Simulation summary

crystal	symmetry	theory	remark	cell volume per atom [Å^3/atom]
Ca$_{4}$Pb$_{3}$BaTe$_{8}$	I4/mmm	PBEsol	-	34
K2CeAg2S4	C2/m	r2SCAN	-	25
AlScAgLiSe$_{4}$	I$\bar{4}$	vdW-DF-cx	-	25
Sn$_{2}$Si$_{7}$C	R3m	LDA	-	20
Cu$_{2}$Ca$_{4}$S$_{3}$O$_{3}$	C2	MACE-MPA-0 (machine-learned potential)	-	17
ordered Hf$_{0.8}$Zr$_{0.2}$Fe	P4/mmm	MACE-MPA-0 (machine-learned potential)	-	16
GaIn$_{2}$AlP$_{3}$Sb	Pm	vdW-DF3-opt1	-	25
LaTe$_{2}$S	Cmcm	r2SCAN+D3(BJ)	-	29
Ga$_{7}$N$_{3}$SbAs$_{3}$	R3	HSE06	-	18
Zr$_{2}$MgAs$_{2}$	P4/mbm	PET-OMAD-S (machine-learned potential)	-	19
NiCo$_{5}$Rh	R3m	PET-OMat-S (machine-learned potential)	-	11
Au$_{2}$Cu$_{2}$ZrLi	Imm2	PBEsol	-	16
Ga$_{2}$LiSc$_{2}$	P4/mbm	r2SCAN+rVV10	-	19
Cu5In	Cmmm	PBEsol	-	13
Ta3VPt4	Fmm2	r2SCAN+D3(BJ)	-	16
PtRu$_{5}$CoNb$_{5}$	Imm2	r2SCAN	-	15
Zn$_{2}$Ti$_{3}$O	P4$_{1}$32	PBEsol	-	13
SrPdAs	Cmcm	r2SCAN	-	24
AlNi$_{2}$	Pnma	PBEsol	-	11
Ni$_{2}$Hf$_{4}$AsP	P$\bar{1}$	MACE-MPA-0 (machine-learned potential)	-	17
CaRhSn2	Cmcm	MACE-MPA-0 (machine-learned potential)	-	23
Co$_{2}$Ru	Immm	r2SCAN	-	11
NaLiBe2P2	P-3m1	MS1	-	15
AgKCl$_{3}$	C2/c	BEEF-vdW	doubtful: it relaxed to a cell whose proportions differ from the given one's by over 8%	31
Pd$_{6}$Sc$_{3}$Lu$_{2}$Y	Immm	r2SCAN	-	19
MgYHgTl	Imm2	PBEsol	-	23
Al$_{4}$Cu$_{4}$NiCoPt$_{2}$Ta$_{4}$	I$\bar{4}$2m	HSEsol	-	14
Sn$_{2}$Pb$_{2}$Te$_{3}$S	P4/mmm	SevenNet-0 (machine-learned potential)	-	33
ordered Ta$_{0.75}$Nb$_{0.25}$S$_{2}$	Immm	r2SCAN	-	20
CuPd$_{2}$CoO	P4/mmm	PBEsol	-	13
Bi$_{2}$NiZr$_{4}$	I4/mcm	PBEsol	-	22
Ni$_{4}$TiZrHfAs$_{3}$P	Pm	SevenNet-0 (machine-learned potential)	-	15